rev-vdW-DF2 run on Si(100)-(2×1), with one H on each dimer atom, band of the bend of CH bonded to two C and Hf (the 5th highest in wavenumber of 6 such; 6 modes per cell) at the reacting site after the step Si-H* + Hf(MeCp)2Me(OMe) → Si-Hf(MeCp)2(OMe)* + CH4, 1.2 nm² cell (remark: the product may have lower forms) finished: harmonic wavenumber (intensity-weighted mean) = 803 cm-1
DFT-PBEsol run on α-cristobalite SiO2(101) with 4.9 single silanols per nm², band of the Si-O stretch of O bonded to Hf and Si (mixed with the Hf-O stretch of O bonded to Hf and Si; one mode per cell) at the reacting site after the step O-H* + Hf(OiPr)4 → O-Hf(OiPr)3* + iPrOH, 1.6 nm² cell (remark: such values missed their lab check in r2SCAN+rVV10; another conformer than in r2SCAN+rVV10; the product may have lower forms) finished: harmonic wavenumber = 1033 cm-1
RPBE at r2SCAN's lattice run on monoclinic HfO2 (P21/c), Si on Hf's site next to Ti on Hf's site, charge -1, C1 symmetry, local vibrational mode: the 3rd highest of 3, mainly a stretch of O-Si (remark: its lab check passed, but had no case like this; may lie within the host's longitudinal optical band) finished: harmonic wavenumber = 814 cm-1
DFT-PBEsol run on Mo(110) bearing 0.5 ML O at threefold hollow sites in a (2×1) arrangement, band of the symmetric N-H stretch of NH2 bonded to Mo and N (one mode per cell) at the reacting site after the step N2H4 → NHNH2* + H* (N2H4 dissociates at a bond to H), 1.1 nm² cell (remark: such values missed their lab check in r2SCAN+rVV10; the product may have lower forms) finished: harmonic wavenumber = 3248 cm-1
rev-vdW-DF2 run on clean Ru(0001) surface, band of the antisymmetric W-F stretch of F bonded to Ru and W (one mode per cell) at the reacting site after the step WF5* → WF4* + F* (earlier: WF6 dissociates at its bond to F), 1.0 nm² cell (remark: such values missed their lab check in r2SCAN+rVV10; the product may have lower forms) finished: harmonic wavenumber = 498 cm-1
DFT-PBEsol run on amorphous Si₃N₄ surface carrying 4.3 × 10¹⁴ NH₂/cm² and 4.3 × 10¹⁴ NH/cm², band of the antisymmetric Hf-Cl stretch of Cl bonded to Hf (mixed with the Hf-N stretch of NH2 bonded to Hf and Si; one mode per cell) at the reacting site after the step N-H* + HfCl4 → N-HfCl3* + HCl, 1.2 nm² cell (remark: such values missed their lab check in r2SCAN+rVV10; one small patch, and a learned potential made the glass; the product may have lower forms; less sure, as it couples to atoms that were held) finished: harmonic wavenumber = 353 cm-1
DFT-PBEsol run on bare Cu(110), band of the antisymmetric deformation of CH3 bonded to Si (mixed with the umbrella of CH3 bonded to N; 6 modes per cell) at the reacting site after the step SiMe3(NMe2) → SiMe3* + NMe2*, 1.1 nm² cell (remark: such values missed their lab check in r2SCAN+rVV10; the product may have lower forms) finished: harmonic wavenumber (intensity-weighted mean) = 1362 cm-1
DFT-PBEsol run on clean Ir(111) surface, band of the symmetric C-H stretch of CH2 bonded to C and Ir (one mode per cell) at the reacting site after the step Pt(MeCp)Me3 → C9H15Pt* + H* (Pt(MeCp)Me3 dissociates at a C-H bond of the ring's methyl), 1.0 nm² cell (remark: such values missed their lab check in r2SCAN+rVV10; the product may have lower forms) finished: harmonic wavenumber = 2991 cm-1